Ga2SeS in P3m1, trigonal, two-dimensional (2D) nanosheet, 1 layer thick by PBE+D3 → directionally averaged hole effective mass (harmonic mean) 3.149 m₀
NaKTeO3 in P3, trigonal by LDA → directionally averaged hole effective mass (harmonic mean) 1.898 m₀
WSSe in Imm2, orthorhombic by rev-vdW-DF2 → directionally averaged hole effective mass (harmonic mean) 0.787 m₀
LiGaAsI in R3m by LDA → directionally averaged hole effective mass (harmonic mean) 0.140 m₀
PtSnS4 in P2/m, monoclinic by LDA → directionally averaged hole effective mass (harmonic mean) 0.411 m₀
TlAlBr4 in C2/m, sheet, 1 layer by rev-vdW-DF2 → directionally averaged hole effective mass (harmonic mean) 0.636 m₀
BaSrCd2As4O14 in P1 by PBE (remark: doubtful) → directionally averaged hole effective mass (harmonic mean) 2.483 m₀
Mg4LiB3N6 in Im-3m, cubic by r2SCAN → directionally averaged hole effective mass (harmonic mean) 1.114 m₀, frequency of the highest optical mode at Γ in the computed cell 1902 cm^-1
GeP in C2/m, monoclinic, two-dimensional (2D) nanosheet, 1 layer thick by PBE+D3 → directionally averaged hole effective mass (harmonic mean) 0.557 m₀
NbAgK2S4 in Fddd, orthorhombic by r2SCAN → directionally averaged hole effective mass (harmonic mean) 1.421 m₀
Zn2Mg2SiGeS8 in C2/m, monoclinic by mBJ (remark: doubtful) → directionally averaged hole effective mass (harmonic mean) 1.362 m₀
InScN2 in P2/m, monoclinic by PBEsol → directionally averaged hole effective mass (harmonic mean) 0.597 m₀